Computed values

Within r²SCAN+rVV10 shifted to the HSE06 gap, C₁₀H₉NO₃ in P1̄ is found to have an optical absorption edge at 1 μm⁻¹ (direct transitions only) of 4.84 eV, a theoretical onset energy in excess of the band gap Eg of 0.04 eV, an optical absorption edge at 10 μm⁻¹ (direct transitions only) of 4.85 eV, an α_dir(589 nm) of 0.00 per μm and a theoretical maximum power conversion efficiency of a 0.5 μm thick solar cell from direct absorption of 0.0 %. Rb₂U₂S₅ in Cmce was studied in r²SCAN+rVV10, where its Vzz at the Rb nucleus equals -5.26 ×10²¹ V/m², its EFG asymmetry parameter η at the Rb site equals 0.57, its Rb NQCC (absolute value) equals 17.0 MHz and its highest-frequency Rb NQR line equals 8.95 MHz. Within r²SCAN, BaSr₅Mg₆ in Cmmm is found to have an ε′(633 nm) of -3.1 and an imaginary part of the dielectric function at 633 nm of 12. Within r²SCAN, Sc₂Pd₃In in P3̄m1 is found to have an imaginary part of the dielectric constant due to interband transitions at 0.5 eV of 92, an imaginary part of the dielectric constant due to interband transitions at 0.75 eV of 51, an imaginary part of the dielectric constant due to interband transitions at 1 eV of 30, an imaginary part of the dielectric constant due to interband transitions at 1.25 eV of 15, an imaginary part of the dielectric constant due to interband transitions at 1.5 eV of 9.4 and an imaginary part of the dielectric constant due to interband transitions at 2 eV of 5.4.